Computed values

Compound & Space group & Case & Theory & Result \\
\hline
LaTe2S & - & neutral tellurium-site vacancy in a sheet, supercell size: 32 atoms & DFT (PBEsol) & D(E) averaged from about 0.4 eV below to about 0.4 eV above E_F 0.165 states/eV per atom \\
Sc-Zr-Ag compound Sc2Zr2Ag & No. 139 & (110)-oriented surface, t_film = 4.5 Å & SevenNet-l3i5 (machine-learned potential) & surface energy 0.8 J/m^2 \\
scandium zirconium sulfide (ScZrS) & No. 129 & molybdenum dopant on a scandium site, on 1 of 8 sublattice sites & mBEEF & D(E) averaged from about 0.4 eV below to about 0.4 eV above E_F 0.756 states/eV per atom \\
WRuCu2Al6 & Amm2 & - & PET-OMAD-S (machine-learned potential) & volume 14 Å^3/atom \\
yttrium scandium zirconium nitride (Y2ScZr3N6) & No. 12 & - & HISS+SOC & D(E) averaged from about 0.4 eV below to about 0.4 eV above E_F 0.210 states/eV per atom \\
Rh-Pd compound RhPd5 & No. 123 & (110)-oriented surface, t_film = 3.9 Å & TASK & WF 4.5 eV \\
Pb3Mg2Se2Te3 & No. 71 & - & DFT (PBEsol) & volume 29 Å^3/atom \\
Ba-Ag-Zn compound Ba3Ag2Zn4 & No. 12 & (110)-oriented surface, t_film = 8.6 Å & r2SCAN meta-GGA & theoretical energy band gap 0.0 eV \\